Simulation summary

NbTaGe (Fmmm); HSE06; computed band gap: 0.0 eV
Sc₃GaAl₃Ge₂ (No. 189); LDA; computed band gap: 0.0 eV
famatinite-type Cu₃SbSe₄; HISS (remark: doubtful); computed band gap: 0.8 eV; vs lab value: band gap = 0.31 eV (300 K, reported gaps scatter widely, probably defects, absorption)
TiZr₂Zn₃ (No. 123); r2SCAN; computed band gap: 0.0 eV
Mg₃Cd₅S₅Te₃ (No. 156); M06-2X; computed band gap: 3.1 eV
HfTiCN (R3m), at 7.5 GPa; HSE06; computed band gap: 0.0 eV
Ba₂LaNbO₆ (No. 148); HSE06; computed band gap: 4.7 eV
Al4P2AsSb (R3m), +1.5% biaxial strain in the (0001) plane; r2SCAN+D3(BJ); computed band gap: 0.7 eV
A15 Nb₃Sn, -0.8% [001] uniaxial strain; LDA; computed band gap: 0.0 eV; vs lab value: unstrained Nb3Sn (A15, Pm-3n): band gap = 0 eV (a metal, no gap)
half-Heusler ScPdBi; LDA; computed band gap: 0.2 eV
InZn₄Al₂ (No. 12); HSE06; computed band gap: 0.0 eV
Ba₂SbO₆ (No. 225); r2SCAN; computed band gap: 0.0 eV
Ca₄AlGa₃O₁₀ (No. 42); DD-RSH-CAM; computed band gap: 6.2 eV
ZrSi₂C₃ (No. 44), +3% [010] uniaxial strain; sX-LDA; computed band gap: 0.7 eV
Mg₂HgO₃ (No. 47); HSE06 (remark: doubtful); computed band gap: 0.3 eV
CaBi₂ZrO₆ (No. 146), pressure: 3 GPa; r2SCAN0; computed band gap: 5.3 eV